Relaxed structures from a DFT study of one Ar atom in amorphous SiOₓ with x = 1.5 (modelled as Si44O66)

They can include metastable forms, forms that only their symmetry keeps from distorting, and reference structures, such as a clean host or a free molecule. Many lattices were held, and may come from another functional. Learned potentials proposed many of the starting structures, and made any amorphous part.

A cell of the film with one added Ar (1 Ar, 66 O and 44 Si atoms), relaxed in r2SCAN+rVV10:
111
Lattice="12.0841 -0.2065 0.1246 -0.2069 12.0452 -0.0414 0.1246 -0.0413 11.9298" pbc="T T T"
Si 6.699 8.335 0.159
O 4.597 4.928 0.29
Si 9.661 11.208 0.518
Si 4.153 3.412 0.624
Si 3.237 8.529 0.702
O 10.563 3.92 0.925
Si 8.833 8.24 1.046
O 2.62 3.419 1.142
O 9.496 9.725 1.136
Si 0.735 7.172 1.207
O 1.165 5.618 1.274
O 1.971 8.123 1.641
O 9.862 0.269 1.705
O 5.14 2.951 1.829
Si 5.224 8.797 1.809
Si 1.693 4.335 2.109
O 11.565 7.232 2.295
Si 10.871 3.339 2.444
O 5.561 10.285 2.387
O 0.416 3.411 2.512
O 8.959 7.597 2.531
O 5.549 7.594 2.862
Si 10.035 1.222 2.991
Si 10.3 7.115 3.32
O 3.546 11.716 3.329
Si 5.617 3.376 3.351
O 5.879 5.012 3.477
Si 5.069 11.212 3.594
O 8.596 1.533 3.66
O 6.231 0.439 3.82
Si 5.246 6.447 3.942
Ar 8.276 10.247 3.963
O 10.923 0.406 4.075
Si 2.631 4.991 4.115
Si 10.238 4.952 4.106
O 3.633 6.308 4.09
Si 7.086 1.787 4.199
O 1.087 11.757 4.23
Si 2.777 0.265 4.524
O 2.781 1.874 4.482
O 10.645 8.083 4.572
Si 3.775 3.13 4.812
O 5.049 10.307 4.952
O 11.556 5.126 5.062
Si 11.743 11.795 5.078
O 9.021 4.555 5.152
O 5.878 6.949 5.329
Si 0.898 5.005 5.606
O 11.235 10.388 5.658
O 3.164 11.847 5.937
Si 10.752 8.876 5.974
O 0.095 0.969 6.231
O 0.819 3.518 6.259
O 10.347 2.654 6.42
O 4.093 3.209 6.421
Si 4.372 10.825 6.353
Si 7.183 2.229 6.538
Si 9.039 3.638 6.515
O 1.17 6.089 6.758
Si 11.828 2.23 6.919
Si 6.211 7.203 6.877
O 7.918 10.481 6.915
O 7.664 7.892 6.998
O 11.841 8.137 6.964
O 5.525 11.652 7.149
O 2.398 8.36 7.175
Si 8.751 9.087 7.187
O 7.917 0.998 7.38
Si 1.035 7.534 7.439
Si 5.13 2.88 7.644
O 6.316 5.76 7.577
O 5.048 8.067 7.619
Si 3.76 9.07 7.691
Si 7.055 11.617 7.674
O 9.241 4.513 7.874
O 11.948 2.158 8.521
O 4.439 1.823 8.687
Si 5.817 4.779 8.768
O 0.93 7.216 9.021
O 10.924 10.443 9.148
O 3.539 9.604 9.208
Si 9.617 9.408 9.323
O 7.047 11.424 9.276
Si 8.729 4.749 9.396
O 7.173 4.323 9.582
O 8.85 6.345 9.649
O 4.794 5.611 9.73
Si 0.455 1.717 9.761
O 2.068 1.965 9.886
O 1.246 10.678 10.043
Si 3.63 1.541 10.066
Si 11.905 11.256 10.174
Si 0.018 6.734 10.265
Si 9.978 7.326 10.313
Si 2.834 10.531 10.334
Si 7.871 10.524 10.337
O 3.714 -0.041 10.396
O 9.643 3.906 10.437
O 12.054 4.916 10.699
O 6.8 9.441 10.91
O 11.759 2.33 11.064
O 4.332 2.396 11.262
Si 11.035 3.767 11.265
Si 4.879 6.164 11.251
O 6.339 6.849 11.465
O 8.5 11.489 11.494
O 3.716 7.244 11.593
O 0.602 7.484 11.583
O 11.191 11.187 11.643
O 3.04 9.818 11.763
O 9.79 7.252 11.95

A cell of the film with one added Ar (1 Ar, 66 O and 44 Si atoms), relaxed in r2SCAN+rVV10:
111
Lattice="12.0841 -0.2065 0.1246 -0.2069 12.0452 -0.0414 0.1246 -0.0413 11.9298" pbc="T T T"
Si 6.697 8.257 0.098
O 4.543 4.828 0.243
Si 9.5 11.177 0.477
Si 4.127 3.318 0.62
Si 3.245 8.497 0.685
O 10.637 3.948 0.889
Si 8.821 8.257 1.024
O 2.599 3.335 1.15
O 1.206 5.583 1.239
Si 0.761 7.136 1.178
O 9.428 9.756 1.244
O 9.673 0.346 1.555
O 1.99 8.086 1.643
O 5.125 2.9 1.829
Si 5.248 8.794 1.757
Si 1.703 4.301 2.101
O 11.559 7.158 2.234
O 5.627 10.272 2.344
Si 10.877 3.32 2.401
O 0.415 3.401 2.527
O 8.943 7.538 2.474
O 5.565 7.576 2.801
Si 9.994 1.204 2.884
Si 5.618 3.353 3.336
Si 10.288 7.058 3.254
O 3.601 11.748 3.253
O 5.888 4.991 3.434
Si 5.103 11.188 3.551
O 8.618 1.559 3.66
O 10.895 0.289 3.878
O 6.301 0.376 3.858
Si 5.263 6.436 3.891
O 3.65 6.298 4.05
Si 10.218 4.909 4.071
Si 2.648 4.983 4.104
O 1.091 11.775 4.066
Si 7.096 1.776 4.181
Si 2.781 0.254 4.429
O 2.805 1.863 4.461
O 10.643 8.037 4.489
Si 3.79 3.119 4.819
O 4.992 10.235 4.87
Si 11.735 11.756 4.913
O 11.556 5.102 4.994
O 9.019 4.518 5.139
O 5.898 6.942 5.276
O 11.271 10.344 5.519
Si 0.884 4.979 5.565
O 3.091 11.765 5.846
Si 10.763 8.85 5.874
O 0.822 3.465 6.149
O 12.127 0.736 6.185
Si 4.306 10.757 6.265
O 10.345 2.639 6.438
O 4.104 3.176 6.431
Si 7.188 2.203 6.517
Si 9.044 3.627 6.522
O 7.853 10.393 6.726
Si 11.843 2.179 6.834
O 1.073 6.01 6.785
Si 6.216 7.178 6.832
O 11.846 8.122 6.882
O 7.69 7.821 6.975
O 2.417 8.242 7.037
O 5.458 11.603 7.038
Si 8.75 9.054 7.072
O 7.877 0.881 7.242
Si 1.022 7.501 7.374
O 6.278 5.724 7.518
Si 6.995 11.51 7.529
Si 5.152 2.848 7.649
O 5.061 8.06 7.57
Si 3.726 9.007 7.615
O 9.258 4.55 7.851
O 12.047 2.068 8.423
O 4.477 1.783 8.694
Si 5.835 4.769 8.752
O 0.955 7.291 8.977
O 10.902 10.524 9.037
O 3.405 9.529 9.121
O 6.97 11.25 9.127
Si 9.643 9.433 9.196
Si 8.757 4.851 9.366
O 7.215 4.381 9.563
O 8.858 6.454 9.586
Ar 9.178 1.414 9.714
Si 0.481 1.71 9.724
O 4.816 5.605 9.714
O 2.092 1.926 9.868
Si 3.64 1.465 10.048
O 1.162 10.649 10.086
Si 0.065 6.779 10.226
Si 10.027 7.396 10.249
Si 7.798 10.373 10.213
Si 11.843 11.27 10.154
Si 2.764 10.461 10.283
O 3.477 11.916 10.273
O 9.707 4.105 10.444
O 0.069 5.169 10.531
O 6.779 9.204 10.711
O 11.791 2.402 10.97
Si 11.105 3.847 11.227
O 4.328 2.266 11.288
Si 4.879 6.09 11.261
O 8.286 11.275 11.484
O 6.352 6.714 11.551
O 3.739 7.192 11.607
O 0.654 7.497 11.56
O 11.008 11.163 11.557
O 3.022 9.75 11.704
O 9.84 7.379 11.886

A cell of the film with one added Ar (1 Ar, 66 O and 44 Si atoms), relaxed in r2SCAN+rVV10:
111
Lattice="12.1691 0.0529 -0.1121 0.053 12.0625 -0.1557 -0.1116 -0.1557 11.8774" pbc="T T T"
Si 7.685 4.59 -0.111
O 2.273 6.061 0.056
O 0.725 0.672 0.179
O 2.821 11.13 0.305
O 3.132 1.641 0.657
O 5.545 7.324 0.721
Si 1.857 7.511 0.66
O 0.245 7.674 0.716
O 8.688 10.949 0.792
Si 2.112 0.451 1.021
Si 11.275 6.604 0.971
O 6.883 0.931 1.234
O 7.695 4.87 1.481
O 12.107 5.333 1.582
Si 7.885 11.906 1.81
O 10.189 7.129 2.052
O 2.452 7.659 2.166
Ar 11.681 10.207 2.238
Si 5.482 7.049 2.336
O 1.864 0.42 2.625
O 6.937 10.905 2.646
O 8.934 0.647 2.827
O 2.413 5.122 2.855
Si 7.283 5.617 2.878
Si 3.292 6.518 2.999
O 5.704 8.531 3.041
O 8.325 8.653 3.013
Si 0.778 5.114 3.071
Si 9.074 7.209 3.252
O 10.877 2.43 3.416
Si 6.982 9.473 3.394
O 0.491 6.475 3.925
Si 9.847 1.286 3.977
O 6.818 4.452 3.954
Si 12.086 3.336 4.068
Si 1.735 0.833 4.208
O 1.259 2.388 4.338
O 3.418 6.843 4.587
O 10.737 0.105 4.657
O 3.18 0.756 4.943
O 8.832 1.952 5.04
O 5.049 2.627 4.961
O 7.022 9.826 4.965
Si 6.008 3.916 5.264
Si 0.259 7.209 5.346
O 0.798 8.754 5.262
Si 10.1 7.166 5.371
Si 0.054 11.968 5.4
O 5.613 0.041 5.488
O 11.564 3.85 5.517
Si 4.543 1.243 5.663
O 5.118 5.156 5.819
O 9.676 5.676 5.946
Si 4.212 6.505 5.974
Si 6.363 10.817 6.078
O 5.181 7.77 6.306
O 9.483 8.352 6.322
O 7.063 3.38 6.375
Si 0.578 9.938 6.364
Si 8.383 2.449 6.51
O 1.111 6.443 6.497
Si 10.543 4.479 6.606
O 11.992 0.938 6.763
O 9.547 3.346 7.163
Si 5.149 9.153 7.24
O 1.969 10.251 7.159
O 4.378 1.435 7.28
O 11.66 9.463 7.357
O 9.378 10.774 7.394
O 8.162 1.175 7.469
Si 2.421 6.513 7.479
Si 10.053 9.293 7.533
Si 7.978 11.638 7.558
O 11.396 5.056 7.838
O 3.097 3.53 8.133
Si 2.994 9.446 8.147
O 1.999 1.107 8.266
O 2.394 7.93 8.314
Si 0.394 1.196 8.352
Si 3.354 1.959 8.419
O 12.085 2.701 8.726
Si 2.333 4.753 8.966
Si 0.07 4.234 9.111
O 7.76 8.04 9.127
Si 6.26 8.668 9.222
O 12.031 0.206 9.339
Si 9.342 8.232 9.478
O 3.014 10.135 9.629
O 9.98 6.78 9.781
Si 7.382 11.355 9.805
O 3.844 1.778 9.951
O 5.343 7.589 10.013
O 6.343 10.084 10.035
O 11.53 4.699 10.387
O 6.577 0.628 10.485
Si 12.051 11.707 10.693
O 9.504 9.14 10.83
O 0.626 10.21 10.783
Si 10.305 5.637 10.896
Si 3.331 5.19 11.034
O 6.526 5.396 10.994
Si 2.212 9.942 11.028
O 9.021 4.684 11.121
O 10.516 11.577 11.123
Si 5.284 6.44 11.152
Si 9.156 10.703 11.167
Si 4.076 2.183 11.523
O 7.215 2.887 11.553
O 2.413 8.443 11.559
O 3.818 3.778 11.716
Si 6.303 1.572 11.776

A cell of the film with one added Ar (1 Ar, 66 O and 44 Si atoms), relaxed in r2SCAN+rVV10:
111
Lattice="12.1691 0.0529 -0.1121 0.053 12.0625 -0.1557 -0.1116 -0.1557 11.8774" pbc="T T T"
Si 7.699 4.57 -0.115
O 2.255 6.073 0.03
O 0.719 0.677 0.176
O 2.816 11.139 0.315
O 3.129 1.648 0.663
O 5.551 7.307 0.711
Si 1.863 7.518 0.663
O 0.254 7.718 0.747
O 8.714 10.96 0.799
Si 2.103 0.463 1.024
Si 11.283 6.635 0.966
O 6.871 0.914 1.218
O 7.715 4.831 1.481
O 12.114 5.356 1.562
Si 7.871 11.895 1.805
O 10.194 7.141 2.05
O 2.477 7.623 2.163
Si 5.5 7.006 2.322
O 1.849 0.439 2.628
O 6.919 10.874 2.614
O 2.402 5.09 2.841
O 8.887 0.646 2.852
Si 7.308 5.601 2.868
Si 3.305 6.469 2.989
O 5.744 8.476 3.036
O 8.351 8.662 3.043
Si 0.765 5.114 3.058
Si 9.084 7.206 3.253
O 10.824 2.445 3.413
Si 6.988 9.458 3.392
O 0.501 6.471 3.925
Si 9.835 1.269 3.981
O 6.866 4.457 3.974
Ar 3.353 9.992 4.028
Si 12.039 3.352 4.051
Si 1.728 0.866 4.21
O 1.208 2.404 4.323
O 10.769 0.083 4.596
O 3.434 6.787 4.577
O 3.172 0.865 4.947
O 5.083 2.659 4.975
O 6.996 9.843 4.956
O 8.85 1.897 5.093
Si 6.052 3.936 5.286
O 0.751 8.746 5.267
Si 10.09 7.148 5.381
Si 0.249 7.19 5.351
Si 0.063 11.968 5.388
O 5.593 0.059 5.475
O 11.533 3.881 5.499
Si 4.551 1.284 5.668
O 5.173 5.181 5.846
O 9.636 5.677 5.982
Si 4.228 6.506 5.975
Si 6.346 10.838 6.069
O 5.162 7.803 6.283
O 9.486 8.359 6.308
O 7.097 3.386 6.396
Si 0.565 9.938 6.365
Si 8.399 2.434 6.547
O 1.126 6.448 6.497
Si 10.531 4.485 6.618
O 11.967 0.938 6.751
O 9.569 3.331 7.19
Si 5.142 9.17 7.24
O 1.958 10.238 7.161
O 4.398 1.449 7.29
O 11.648 9.482 7.367
O 9.358 10.776 7.386
O 8.153 1.18 7.525
Si 2.434 6.516 7.48
Si 10.041 9.299 7.526
Si 7.959 11.637 7.565
O 11.404 5.065 7.833
O 3.1 3.535 8.125
O 1.998 1.115 8.221
Si 2.991 9.45 8.152
Si 0.393 1.201 8.332
O 2.406 7.928 8.324
Si 3.351 1.964 8.412
O 12.092 2.705 8.718
Si 2.336 4.756 8.96
Si 0.075 4.239 9.106
O 7.757 8.034 9.115
Si 6.255 8.657 9.216
O 12.051 0.21 9.329
Si 9.337 8.235 9.469
O 3.009 10.144 9.633
O 9.981 6.785 9.772
Si 7.363 11.34 9.809
O 3.812 1.779 9.953
O 5.348 7.562 9.998
O 6.335 10.062 10.051
O 11.535 4.706 10.382
O 6.545 0.614 10.475
Si 12.053 11.712 10.683
O 9.494 9.144 10.821
O 0.626 10.214 10.788
Si 10.313 5.649 10.892
Si 3.322 5.191 11.027
O 6.526 5.37 10.999
Si 2.212 9.951 11.036
O 9.032 4.692 11.123
Si 5.287 6.421 11.144
O 10.513 11.582 11.094
Si 9.153 10.709 11.164
Si 4.066 2.188 11.521
O 7.234 2.866 11.536
O 2.424 8.456 11.573
O 3.805 3.781 11.719
Si 6.297 1.567 11.764

A cell of the film with one added Ar (1 Ar, 66 O and 44 Si atoms), relaxed in r2SCAN+rVV10:
111
Lattice="12.1691 0.0529 -0.1121 0.053 12.0625 -0.1557 -0.1116 -0.1557 11.8774" pbc="T T T"
O 0.76 0.638 0.137
O 2.231 6.057 0.071
O 2.846 11.107 0.307
Ar 10.425 2.504 0.452
O 3.152 1.623 0.657
O 5.521 7.342 0.724
Si 1.851 7.518 0.678
O 0.242 7.718 0.756
O 8.719 10.974 0.8
Si 2.13 0.431 1.007
Si 11.272 6.632 0.975
O 6.906 0.958 1.223
O 7.679 4.876 1.466
O 12.098 5.353 1.584
Si 7.889 11.92 1.806
O 10.178 7.141 2.053
O 2.457 7.658 2.179
Si 5.475 7.057 2.339
O 1.85 0.407 2.609
O 6.927 10.909 2.618
O 8.922 0.651 2.848
O 2.404 5.119 2.857
Si 7.279 5.623 2.869
Si 3.29 6.51 3.008
O 5.694 8.538 3.048
O 8.313 8.658 3.005
Si 0.767 5.117 3.072
Si 9.065 7.217 3.251
Si 6.975 9.484 3.384
O 10.873 2.417 3.478
O 6.817 4.457 3.946
O 0.489 6.473 3.935
Si 9.853 1.25 4.002
Si 12.091 3.336 4.084
Si 1.738 0.831 4.193
O 1.269 2.388 4.325
O 10.761 0.046 4.618
O 3.414 6.828 4.597
O 3.189 0.754 4.919
O 5.051 2.631 4.953
O 7.03 9.85 4.952
O 8.843 1.881 5.088
Si 6.014 3.916 5.259
O 0.802 8.759 5.268
Si 0.256 7.217 5.351
Si 10.095 7.174 5.371
Si 0.068 11.958 5.392
O 5.614 0.049 5.491
O 11.594 3.867 5.536
Si 4.54 1.249 5.655
O 5.125 5.15 5.826
O 9.68 5.678 5.938
Si 4.215 6.497 5.981
Si 6.369 10.826 6.075
O 5.188 7.763 6.301
O 9.478 8.355 6.328
O 7.073 3.375 6.362
Si 0.589 9.938 6.377
Si 8.385 2.44 6.53
O 1.106 6.456 6.507
Si 10.549 4.486 6.608
O 11.981 0.95 6.739
O 9.553 3.349 7.157
Si 5.164 9.148 7.232
O 1.976 10.244 7.18
O 4.363 1.445 7.27
O 11.656 9.469 7.358
O 9.382 10.794 7.375
O 8.149 1.193 7.523
Si 2.419 6.51 7.486
Si 10.047 9.31 7.53
Si 7.978 11.647 7.567
O 11.386 5.063 7.848
O 3.088 3.536 8.146
Si 3.017 9.436 8.149
O 1.986 1.118 8.252
Si 0.38 1.199 8.334
O 2.41 7.925 8.325
Si 3.344 1.962 8.416
O 12.062 2.696 8.729
Si 2.313 4.755 8.974
Si 0.051 4.23 9.119
O 7.753 8.003 9.131
Si 6.263 8.659 9.223
O 12.026 0.19 9.309
Si 9.334 8.239 9.47
O 3.073 10.118 9.634
O 10.036 6.814 9.75
Si 7.392 11.351 9.811
O 3.836 1.768 9.947
O 5.32 7.599 10.012
O 6.364 10.072 10.04
O 11.501 4.692 10.394
O 6.581 0.626 10.484
O 0.675 10.186 10.734
Si 12.083 11.67 10.655
O 9.464 9.118 10.843
Si 10.303 5.676 10.885
Si 3.294 5.195 11.045
O 6.459 5.394 10.994
Si 2.253 9.922 11.022
O 8.967 4.793 11.083
O 10.559 11.503 11.102
Si 5.239 6.458 11.157
Si 9.166 10.692 11.172
Si 4.077 2.186 11.516
O 7.22 2.909 11.515
O 2.432 8.424 11.565
O 3.791 3.776 11.71
Si 7.545 4.464 11.746
Si 6.315 1.59 11.761

A cell of the film with one added Ar (1 Ar, 66 O and 44 Si atoms), relaxed in r2SCAN+rVV10:
111
Lattice="12.1691 0.0529 -0.1121 0.053 12.0625 -0.1557 -0.1116 -0.1557 11.8774" pbc="T T T"
Si 7.645 4.627 -0.091
O 2.247 6.077 0.06
O 0.727 0.638 0.186
O 2.858 11.142 0.292
O 3.107 1.661 0.673
O 5.529 7.355 0.734
Si 1.858 7.533 0.675
O 0.247 7.73 0.741
O 8.665 10.937 0.783
Si 2.118 0.442 1.025
Si 11.281 6.642 0.965
O 6.886 0.949 1.241
O 7.648 4.893 1.499
O 12.115 5.367 1.57
Si 7.887 11.913 1.802
O 10.181 7.144 2.044
O 2.45 7.667 2.182
Si 5.473 7.083 2.35
O 1.87 0.383 2.63
O 6.944 10.929 2.662
O 8.962 0.648 2.788
O 2.421 5.126 2.84
Si 7.265 5.649 2.896
Si 3.293 6.523 3.006
O 8.319 8.665 3.013
Si 0.785 5.12 3.055
O 5.693 8.566 3.051
Si 9.072 7.223 3.249
O 10.9 2.426 3.388
Si 6.984 9.492 3.401
Si 9.871 1.28 3.942
O 0.501 6.466 3.933
Si 12.106 3.333 4.043
O 6.792 4.48 3.962
Si 1.744 0.822 4.208
O 1.277 2.382 4.311
O 10.761 0.093 4.616
O 3.412 6.827 4.599
O 3.185 0.75 4.953
O 8.849 1.952 4.995
O 5.048 2.625 4.962
O 7.034 9.835 4.974
Si 6 3.918 5.269
Si 0.26 7.207 5.348
O 0.797 8.752 5.262
Si 10.102 7.16 5.364
Si 0.06 11.959 5.395
O 5.614 0.042 5.5
O 11.587 3.845 5.495
Si 4.545 1.245 5.672
O 5.102 5.139 5.851
O 9.688 5.66 5.92
Si 4.206 6.496 5.986
Si 6.356 10.812 6.086
O 5.188 7.757 6.298
O 9.477 8.334 6.325
O 7.078 3.38 6.353
Si 0.573 9.931 6.369
Si 8.392 2.44 6.464
O 1.106 6.45 6.509
Si 10.559 4.465 6.581
O 11.986 0.923 6.764
O 9.564 3.324 7.125
Si 5.143 9.142 7.227
O 1.958 10.239 7.176
O 4.385 1.449 7.289
O 8.154 1.16 7.404
O 11.649 9.454 7.356
O 9.37 10.764 7.389
Si 2.417 6.512 7.49
Si 10.042 9.282 7.532
Si 7.976 11.637 7.554
O 11.395 5.039 7.825
Si 3 9.434 8.145
O 3.065 3.518 8.151
O 2.014 1.063 8.253
Si 0.41 1.177 8.347
O 2.393 7.924 8.335
Si 3.347 1.95 8.427
O -0.021 2.647 8.817
Si 2.324 4.759 8.979
Si 0.066 4.234 9.111
O 7.735 8.012 9.101
Si 6.249 8.674 9.213
O 12.035 0.204 9.348
Si 9.314 8.209 9.465
O 3.07 10.125 9.626
O 9.969 6.762 9.756
Si 7.4 11.372 9.807
O 3.823 1.773 9.965
O 5.318 7.623 10.026
O 6.362 10.095 10.011
Ar 9.53 1.984 10.052
O 11.483 4.665 10.377
O 6.581 0.634 10.504
Si 12.076 11.667 10.69
O 9.446 9.091 10.836
O 0.683 10.192 10.75
Si 10.296 5.647 10.899
Si 3.314 5.206 11.047
O 6.504 5.437 10.998
Si 2.264 9.94 11.023
O 10.561 11.461 11.15
O 8.992 4.736 11.175
Si 5.258 6.475 11.165
Si 9.156 10.666 11.17
Si 4.056 2.19 11.534
O 7.148 2.932 11.57
O 2.45 8.448 11.578
O 3.806 3.789 11.719
Si 6.283 1.583 11.786

A cell of the film with one added Ar (1 Ar, 66 O and 44 Si atoms), relaxed in r2SCAN+rVV10:
111
Lattice="12.1691 0.0529 -0.1121 0.053 12.0625 -0.1557 -0.1116 -0.1557 11.8774" pbc="T T T"
Si 7.7 4.605 -0.09
O 2.25 6.01 0.108
O 0.797 0.448 0.233
O 2.893 10.966 0.365
Ar 0.804 3.176 0.527
O 3.236 1.469 0.65
O 5.551 7.314 0.746
Si 1.883 7.494 0.665
O 0.282 7.772 0.705
O 8.728 10.953 0.809
Si 11.264 6.75 0.959
Si 2.2 0.301 1.056
O 6.926 0.944 1.23
O 7.671 4.866 1.505
O 12.041 5.502 1.657
Si 7.899 11.903 1.815
O 10.164 7.303 2.008
O 2.467 7.66 2.173
Si 5.484 7.056 2.364
O 6.917 10.914 2.628
O 1.941 0.324 2.659
O 8.935 0.628 2.857
O 2.384 5.138 2.865
Si 7.304 5.644 2.897
Si 3.29 6.514 3.021
Si 0.749 5.173 3.098
O 5.679 8.548 3.056
O 8.298 8.685 3.056
Si 9.089 7.263 3.246
O 10.839 2.458 3.393
Si 6.952 9.497 3.408
Si 9.855 1.29 3.984
Si 12.075 3.344 4.025
O 6.859 4.491 3.994
O 0.525 6.508 3.997
Si 1.753 0.833 4.209
O 1.245 2.382 4.209
O 10.786 0.126 4.64
O 3.414 6.831 4.611
O 3.18 0.822 4.98
O 5.074 2.661 4.971
O 6.998 9.864 4.974
O 8.844 1.933 5.065
Si 6.037 3.943 5.291
O 0.834 8.787 5.313
Si 0.281 7.249 5.406
Si 10.126 7.179 5.371
O 5.608 0.069 5.491
O 11.601 3.802 5.511
Si 0.024 -0.066 5.586
Si 4.558 1.285 5.678
O 5.141 5.175 5.851
O 9.732 5.663 5.9
Si 4.221 6.517 5.996
Si 6.352 10.85 6.093
O 5.186 7.793 6.297
O 9.474 8.335 6.336
O 7.085 3.39 6.398
Si 0.582 9.969 6.411
Si 8.4 2.452 6.529
Si 10.581 4.463 6.582
O 1.121 6.476 6.559
O 11.991 0.954 6.802
O 9.572 3.352 7.161
Si 5.15 9.169 7.241
O 1.956 10.285 7.233
O 4.412 1.466 7.296
O 11.643 9.476 7.374
O 9.371 10.784 7.359
O 8.174 1.191 7.505
Si 2.443 6.529 7.524
Si 10.034 9.303 7.532
Si 7.979 11.651 7.568
O 11.437 5.035 7.811
O 3.135 3.554 8.163
Si 3.019 9.461 8.161
O 2.017 1.149 8.257
O 2.42 7.949 8.349
Si 0.414 1.201 8.389
Si 3.381 1.979 8.433
O 12.082 2.69 8.802
Si 2.347 4.758 9.002
Si 0.079 4.238 9.118
O 7.726 8.026 9.095
Si 6.233 8.664 9.235
O -0.058 0.124 9.485
Si 9.301 8.229 9.461
O 9.951 6.778 9.725
O 3.122 10.125 9.651
Si 7.408 11.339 9.816
O 3.869 1.765 9.96
O 5.33 7.578 10.039
O 6.357 10.077 10.05
O 11.526 4.773 10.365
O 6.624 0.628 10.489
O 0.719 10.09 10.716
Si -0.043 11.522 10.798
Si 10.31 5.704 10.894
O 9.445 9.078 10.853
O 6.526 5.391 11.008
Si 2.301 9.849 11.024
Si 3.323 5.147 11.09
O 10.587 11.442 11.098
O 9.046 4.742 11.185
Si 5.276 6.427 11.18
Si 9.175 10.66 11.18
Si 4.109 2.135 11.538
O 7.268 2.896 11.546
O 2.504 8.335 11.511
Si 6.351 1.583 11.771
O 3.787 3.718 11.764

A cell of the film with one added Ar (1 Ar, 66 O and 44 Si atoms), relaxed in r2SCAN+rVV10:
111
Lattice="12.1691 0.0529 -0.1121 0.053 12.0625 -0.1557 -0.1116 -0.1557 11.8774" pbc="T T T"
Si 7.666 4.567 -0.058
O 2.26 6.051 0.077
O 0.677 0.645 0.162
O 2.769 11.1 0.296
O 3.085 1.608 0.605
O 5.53 7.301 0.743
Si 1.847 7.511 0.665
O 0.236 7.698 0.744
O 8.716 10.977 0.821
Si 2.066 0.429 0.999
Si 11.258 6.627 0.971
O 6.803 0.874 1.18
O 7.679 4.84 1.537
O 12.079 5.34 1.568
Si 7.846 11.919 1.802
O 10.174 7.148 2.053
O 2.458 7.677 2.163
Ar 4.816 3.374 2.333
Si 5.473 7.035 2.36
O 1.828 0.414 2.606
O 6.919 10.907 2.648
O 8.843 0.727 2.823
O 2.374 5.144 2.858
Si 7.296 5.625 2.925
Si 3.278 6.524 3.002
O 8.32 8.675 3.016
Si 0.74 5.133 3.063
O 5.7 8.524 3.051
Si 9.064 7.231 3.253
O 10.812 2.478 3.44
Si 6.97 9.478 3.4
O 0.452 6.503 3.9
Si 9.809 1.296 3.97
Si 12.054 3.357 4.065
O 6.925 4.509 4.086
Si 1.725 0.849 4.189
O 1.221 2.395 4.293
O 10.745 0.085 4.537
O 3.42 6.828 4.593
O 3.197 0.828 4.878
O 5.126 2.644 5.046
O 7.013 9.827 4.973
O 8.828 1.898 5.104
O 0.762 8.772 5.237
Si 0.229 7.227 5.327
Si 6.07 3.942 5.357
Si 10.077 7.162 5.376
Si 0.019 11.974 5.367
O 5.594 0.028 5.477
O 11.593 3.867 5.537
Si 4.551 1.251 5.657
O 5.135 5.165 5.874
O 9.665 5.659 5.927
Si 4.212 6.509 5.985
Si 6.355 10.82 6.083
O 5.17 7.785 6.305
O 9.46 8.326 6.35
Si 0.55 9.948 6.35
O 7.107 3.394 6.474
O 1.099 6.458 6.459
Si 8.409 2.432 6.571
Si 10.55 4.487 6.61
O 11.862 0.94 6.723
O 1.948 10.252 7.135
O 9.592 3.331 7.183
Si 5.13 9.16 7.248
O 4.348 1.406 7.267
O 11.645 9.459 7.349
O 9.37 10.76 7.392
O 8.179 1.167 7.54
Si 2.399 6.516 7.451
Si 10.041 9.279 7.545
Si 7.973 11.624 7.574
O 11.383 5.098 7.84
O 1.92 1.142 8.095
Si 2.967 9.446 8.129
O 3.102 3.52 8.178
Si 0.324 1.214 8.289
O 2.369 7.929 8.296
Si 3.294 1.926 8.374
O 12.044 2.717 8.695
Si 2.303 4.768 8.937
Si 0.042 4.247 9.106
O 7.735 8.069 9.115
Si 6.224 8.666 9.237
O 12.032 0.22 9.305
Si 9.315 8.227 9.492
O 2.984 10.132 9.612
O 9.917 6.76 9.793
Si 7.355 11.331 9.81
O 3.734 1.61 9.896
O 5.341 7.565 10.035
O 6.293 10.081 10.056
O 6.575 0.641 10.429
O 11.496 4.694 10.385
Si 12.022 11.697 10.649
O 0.592 10.197 10.739
Si 10.275 5.63 10.912
O 9.467 9.123 10.855
Si 3.287 5.199 10.995
O 6.51 5.372 11.04
Si 2.175 9.925 11.005
O 10.482 11.566 11.055
O 9.006 4.666 11.181
Si 5.267 6.416 11.174
Si 9.127 10.693 11.178
Si 4.008 2.116 11.425
O 3.719 3.711 11.519
O 2.383 8.424 11.529
O 7.172 2.872 11.596
Si 6.251 1.552 11.731
